Calculated properties

Crystal & Space group & Case & Method & Harmonic mean of the directional hole effective masses [m_e] \\
\hline
Ga3AlP4 & Amm2 & at 1.5 GPa & PBEsol & 0.241 \\